Calculated properties

[PBE+U] Fe2F7 (Imma): volumetric mass density = 2.84 g/cm³
[r2SCAN meta-GGA] V3O2 (P4/nmm): cell volume per atom = 10 Å³/atom
[r2SCAN meta-GGA] LiPtRhF6 (P-31c): volumetric mass density = 6.41 g/cm³, energy above the lowest-energy combination of other phases = 157 meV per atom, atomisation energy per atom = 3.82 eV per atom
[r2SCAN meta-GGA] KRh4Zn2P2 (I4/mmm): net magnetic moment μ = 0.0 μ_B/atom
[r2SCAN meta-GGA] MoN (Pm-3m): net magnetic moment μ = 0.0 μ_B/atom
[GGA-PBE] LuRhSn (P-62m): volumetric mass density = 10.73 g/cm³, energy above the lowest-energy combination of other phases = -93 meV per atom, atomisation energy per atom = 5.21 eV per atom, Fermi-level density of states = 0.61 per eV per atom
[HSE06 hybrid DFT] Bi2InGaO6 (Pm): theoretical min. direct gap = 3.99 eV
[r2SCAN meta-GGA] BaCaH2(NH2)2 (Pm): formation energy from the elements = -0.6 eV per atom
[HSE06 hybrid DFT] Ba2RhH5 (P4/nmm): theoretical band gap = 0.9 eV
[r2SCAN meta-GGA] hexagonal close-packed Ru, (10-10) surface: surface energy = 3.2 J m-2
[r2SCAN+rVV10] Li3SbS4 (I-42m): cell volume per atom = 20 Å³/atom
[r2SCAN meta-GGA] AgF (P63/mmc): theoretical band gap = 0.2 eV [experiment: AgF (rocksalt, Fm-3m): band gap = 2.8 eV (indirect)]